First-principles data

formula & system & theory & remark & result \\
\hline
substitutionally doped 2H-MoSe$_{2}$ (P63/mmc, F on Se, site fraction 6.25%, N_F = 2.0×10²¹ cm⁻³) & bulk layered crystal, periodic neutral dopants, undoped r2SCAN+rVV10 lattice, site symmetry m, no SOC & LAK on r2SCAN+rVV10 geometries & not checked against measurements; another form is close in energy, and other methods may prefer it & calculated average majority-spin in-gap impurity band energy relative to the VBM 0.17 eV; calculated E$_{bottom}$(in-gap impurity band, majority spin) − E$_{V}$ 0.02 eV; calculated upper edge of the majority-spin impurity band in the gap, measured from the valence band maximum 0.37 eV; electron filling of the in-gap majority-spin dopant band 100 %; F-projected weight of the in-gap impurity band (majority spin) 6 %; fraction of the majority-spin in-gap impurity band localized on the nearest neighbors of F 74 % \\
bulk AlP (F-43m) in which 3.12% of the phosphorus sites are occupied by silicon (impurity density 7.6×10²⁰ cm⁻³) & ordered neutral dopants, r2SCAN lattice parameters of the pristine host, site symmetry -43m, spin-orbit coupling neglected & DFT-r2SCAN & not checked against measurements; another form is close in energy, and other methods may prefer it; its carriers are neither clearly free nor bound; the valence band edge is ill-defined & calculated average majority-spin in-gap impurity band energy relative to the VBM 0.10 eV; calculated E$_{bottom}$(in-gap impurity band, majority spin) − E$_{V}$ -0.01 eV; calculated upper edge of the majority-spin impurity band in the gap, measured from the valence band maximum 0.21 eV; electron filling of the in-gap majority-spin dopant band 97 %; Si-projected weight of the in-gap impurity band (majority spin) 17 %; fraction of the majority-spin in-gap impurity band localized on the nearest neighbors of Si 12 % \\
2H-MoS2 (P63/mmc) with Cl on 2.08% of the S sites (7.7×10²⁰ cm⁻³) & bulk layered crystal, periodic array of neutral dopants, at the undoped r2SCAN+rVV10 lattice, site symmetry m, no spin-orbit coupling & LAK on r2SCAN+rVV10 geometries & not checked against measurements; another form is close in energy, and other methods may prefer it & calculated average majority-spin in-gap impurity band energy relative to the VBM 0.57 eV; calculated E$_{bottom}$(in-gap impurity band, majority spin) − E$_{V}$ 0.46 eV; calculated upper edge of the majority-spin impurity band in the gap, measured from the valence band maximum 0.62 eV; electron filling of the in-gap majority-spin dopant band 100 %; Cl-projected weight of the in-gap impurity band (majority spin) 9 %; fraction of the majority-spin in-gap impurity band localized on the nearest neighbors of Cl 63 % \\